DFT results

RPBE//r²SCAN+rVV10 gives the etch step (*Si)2(*SiF)SnF + HF(g) → (*Si)(*SiF)SnF2 + *SiH (HF breaking the Sn-Si back bond; Sn in place of the reacting Si atom) on Si(100)-(2×1):F with one F per dimer atom (1.18 nm² surface cell) (remark: not checked against measurements) an adsorption energy of the pre-reaction complex (negative if exothermic) of -0.19 eV and a reaction energy from separated reactants to product of 0.48 eV.
RPBE//r²SCAN+rVV10 predicts that the etch step (*NH)2(*O)SiF + CH3F(g) → (*NH)(*O)SiF2 + *NH(CH3) (CH3F breaking the Si-N back bond; NH in place of two of the site's O neighbours) on hydroxylated (101) surface of α-cristobalite SiO₂ with 4.9 single silanol groups nm⁻² (1.63 nm² surface cell) (remark: not checked against measurements) has an adsorption energy of the unreacted molecule (negative = exothermic) of -0.11 eV, a reaction energy from the separated reactants to the product of 0.98 eV and an energy change of reaction from isolated reactants to product, best site found of 0.45 eV.